When VMoSi4C6 in No. 156 is calculated with PBEsol, the frequency of the lowest Γ-point optical mode (negative values denote imaginary frequencies) is 76.99 cm^-1.
When CsMgAuS2 in No. 67 is calculated with PET-OMat-S (machine-learned potential), the ΔHf is -1.07 eV atom⁻¹.
When MgZn2S3 in P63mc is calculated with PBEsol, the frequency of the lowest Γ-point optical mode (negative values denote imaginary frequencies) is 33.24 cm^-1, the Tr(κL)/3 at 300 K is 15.50 W/(m·K), the in-plane (⊥ c) lattice thermal conductivity at 300 K is 17.71 W/(m·K), the lattice thermal conductivity κL along c at 300 K is 11.07 W/(m·K) and the average κL at 300 K (isotopically pure) is 16.17 W/(m·K).
When AlBP2 in No. 160 (uniaxially strained by +1% along [0001]) is calculated with LDA, the strain-induced change in total energy is 1.225 meV atom⁻¹ and the axial stress under uniaxial loading (tensile positive) is 2.613 GPa.
We ran WC on AlBN2 in No. 26 (under biaxial strain of +1% in the (001) plane, other dimensions fixed) and found that its calculated minimum direct band gap is 4.482 eV.
When RbSnInBr5Cl in P1 is calculated with PBEsol, the mean separation ⟨d⟩ between bromine and its 2 closest neighbors is 2.823 Å.
When Rb2PbCd2S4 in No. 12 is calculated with PET-MAD-S 1.6 (machine-learned potential), the cell volume per atom is 28.7 Å3/atom.
We ran r2SCAN+D3(BJ) on BaPbI in No. 166 (uniaxially strained by +2% along [11-20]) and found that its cell volume per atom is 44.0 Å3/atom.
We ran r2SCAN on CaLaPdCu in No. 216 and found that its N(E) within ~0.2 eV of EF is 0.628 states/eV per atom, its ⟨vF⟩ is 5.230 10⁵ m/s, its G_VRH is 23.69 GPa, its E_Hill is 62.80 GPa, its elastic modulus C11 is 93.75 GPa and its elastic modulus C12 is 42.95 GPa.
We ran HSE06 on ZrInGa2 in No. 119 (same cell size and shape as ZrInAl2) and found that its N(E) within ~0.2 eV of EF is 0.266 states/eV per atom and its ⟨vF⟩ is 8.179 10⁵ m/s.
We ran HSE06 on Y3GaSe2 in No. 12 and found that its N(E) within ~0.4 eV of EF is 0.193 states/eV per atom.
We ran HSE06 on full-Heusler MnCo2Ge (uniaxially strained by +1.6% along [111]) and found that its cell volume per atom is 11.9 Å3/atom.
We ran evGW0@r2SCAN on Sn2HfSiO6 in No. 146 and found that its calculated bandgap is 3.41 eV.
When HfPtSi in No. 216 (pressurized to 2.5 GPa) is calculated with RS-DDH, the calculated bandgap is 1.60 eV.
When OsGaTl in No. 107 is calculated with PBEsol, the ΔHf is 0.45 eV atom⁻¹.
We ran rVV10 on TaPtS3Se in P3m1 and found that its cell volume per atom is 20.7 Å3/atom.